First-principles data

SnCaC$_{2}$O$_{6}$ [No. 148]
functional: HSE06+BSE
binding energy of the lowest direct exciton: 0.987 eV
energy of the lowest bright exciton: 4.003 eV
onset of strong absorption (10 per μm): 3.789 eV
reflectance at 589 nm: 12.33 %
refractive index at 589 nm: 2.083

intermetallic TaCr$_{7}$ [No. 139], 6 GPa
functional: MACE-MPA-0 (machine-learned potential)
bulk modulus: 231 GPa

ordered Na<sub>1.5</sub>Rb<sub>0.5</sub>KBi [P3m1]
functional: DFT-PBEsol
density of states within about 0.2 eV of the Fermi level: 0.485 states/eV per atom

Hf$_{4}$CP [No. 109]
functional: MS0
density of states within about 0.4 eV of the Fermi level: 0.442 states/eV per atom

PdFeCl4 [I-4], spins up-up-down-down
functional: PBEsol+U
magnetic moment: 0.00 μB per atom

HfGeO4 [Cmmm]
functional: DFT-r2SCAN
hole mass (harmonic mean over directions): 1.659 m_e
median energy of the optical transitions: 10.10 eV

NiAs-type MgS [No. 194]
functional: DFT-HSE06
formation energy: -1.57 eV per atom
measured: MgS (Fm-3m): formation enthalpy = -346 kJ/mol (298.15 K)

intermetallic CuAuLi$_{8}$ [No. 88], (001)-plane biaxial strain: +0.5%
functional: DFT-HSE06
density of states within about 0.4 eV of the Fermi level: 0.323 states/eV per atom

CaRuC (calcium ruthenium carbide) [No. 129], 1.5 GPa
functional: PET-OMat-S (machine-learned potential)
volume: 18.4 Å³ per atom

YFeSi (yttrium iron silicide) [No. 62]
functional: DFT-PBEsol
calculated band gap: 0.00 eV

intermetallic Sc$_{2}$CrNi$_{9}$ [No. 123], uniaxial strain ∥ [001]: +1.5%
functional: DFT-r2SCAN
magnetic moment: 0.08 μB per atom

intermetallic MoNi$_{9}$Bi$_{2}$ [No. 123]
functional: MACE-MPA-0 (machine-learned potential)
volume: 13.3 Å³ per atom